AlTaCl8 [Cmcm]
functional: r2SCAN+rVV10
SOC-corrected cohesive energy: 3.90 eV per atom

Na2Cr2HfS6 [C2/m]
functional: r2SCAN
SOC-corrected cohesive energy: 4.41 eV per atom

tetragonal PtIrO<sub>4</sub> [I4<sub>1</sub>md]
functional: r2SCAN
SOC-corrected cohesive energy: 4.61 eV per atom

trigonal La<sub>6</sub>Co<sub>2</sub>Ir [P-31m]
functional: r2SCAN+rVV10
SOC-corrected cohesive energy: 4.74 eV per atom

Hf2Ni5Ir [Pbam]
functional: r2SCAN
SOC-corrected cohesive energy: 5.71 eV per atom

monoclinic Rb<sub>2</sub>Ta<sub>3</sub>Cl<sub>9</sub> [C2/m]
functional: r2SCAN+rVV10
SOC-corrected cohesive energy: 4.44 eV per atom

tetragonal Sc<sub>5</sub>Pt<sub>3</sub> [P4/ncc]
functional: r2SCAN
SOC-corrected cohesive energy: 5.52 eV per atom

trigonal ZnHfCl<sub>6</sub> [P-31c]
functional: r2SCAN+rVV10
SOC-corrected cohesive energy: 3.85 eV per atom